Simulation summary

initially bare (110) surface of rutile GeO₂ after exchanging 1.9 oxygen atoms per square nanometer for 2 chlorine atoms apiece, 1.07 nm² surface cell / r2SCAN+rVV10 (remark: from a provisional projection; sensitive to the slab's thickness) / mean Cl-Ge ICOHP for added Cl bonded to 2 Ge -4.21 eV / ICOBI_avg (Cl–Ge) for added Cl with 2 Cl–Ge bonds 0.50
Mo(110) with no preadsorbed species, band of the antisymmetric deformation of CH3 bonded to Al (mixed with the antisymmetric deformation of CH3 bonded to Al and Mo; 2 modes per cell) at the reacting site after the step AlMe3 → AlMe2* + Me*, cell area 1.1 nm² / rev-vdW-DF2 (remark: not checked against measurements; the product may have lower forms) / surface-normal component of the infrared intensity per cell 2.0 km/mol
gas-phase reaction Co(acac)2 + SiH₂Cl₂ → Co(acac)Cl + SiH₂ClOC(CH₃)(CHC(CH₃)(O)), acac: acetylacetonate / ωB97X-D3(BJ) / length of the new cobalt–chlorine bond in the first reaction product 2.14 Å / Co-Cl Mayer BO (bond formed, product 1) 1.01 / first product's Hirshfeld charge on cobalt 0.42 e / new Si–O bond length in the second product 1.72 Å / Mayer bond order of the new Si-O bond in the second product 1.38 / Hirshfeld charge on Si in the second product 0.35 e
reactant complex (RC) for WBr₅ + (CH₃)₃CNH₂ → W((CH₃)₃CNH)Br₄ + HBr (protolysis, gas phase), total electron spin 1/2 / r2SCAN-D4//ωB97X-D3(BJ) (remark: not checked against measurements; strong spin-orbit coupling is left out) / enthalpy relative to the separated reactants at 298 K -110.7 kJ mol⁻¹